## FeCo2NiB2 [Fmm2]
DFT-PBEsol results
distance from boron to the furthest atom in its first coordination sphere: 2.129 angstrom

## ZnPbSSe [P3m1], using the PbCdSSe cell parameters
DFT (LDA) results
hole effective mass (harmonic mean over directions): 0.600 m_e